Simulation summary

formula & symmetry & case & functional & remark & result \\
\hline
Sr$_{2}$ZrTiO$_{6}$ & P4/m, No. 83 & - & HSE06 hybrid DFT & doubtful: it includes the strain energy of another functional's geometry & energy of mixing from SrTiO3 and SrZrO3 in the P4/mbm structure 23.59 meV/atom \\
MgSnCdZnO$_{4}$ & Pmmm, No. 47 & - & PBE+U & - & volume 13 Å³/atom \\
(100)-oriented B19 TiPt surface & Pmma, No. 51 & t$_{film}$ = 6.9 Å & DFT (PBEsol) & - & calculated band gap 0.0 eV \\
(010)-oriented TiSi$_{2}$ surface & Immm, No. 71 & t$_{film}$ = 5.1 Å & DFT (PBEsol) & doubtful: it includes the strain energy of another functional's geometry & surface energy 2.1 J/m2 \\
Sc$_{2}$TiN$_{3}$ & Immm, No. 71 & - & PET-OMAD-S (machine-learned potential) & - & energy of formation -2.1 eV/atom \\
Li & Fm-3m & (110) surface, 10.7 Å film & DFT (PBEsol) & - & surface energy 0.6 J/m2 \\
FeNiSe$_{2}$ & P$\bar{3}$m1, No. 164 & - & DFT (PBEsol) & - & density of states within about 0.2 eV of the Fermi level 1.053 states/eV per atom; mean Fermi velocity 2.602 10⁵ m/s; shear modulus (Hill average) 43.59 GPa; Young's modulus (Hill average) 119.1 GPa; elastic constant C11 218.6 GPa; elastic constant C12 123.5 GPa \\
NbSn$_{3}$S$_{8}$ & P$\bar{3}$m1, No. 164 & 2D form, 2L & PBE+D3(BJ) & - & calculated band gap 0.0 eV \\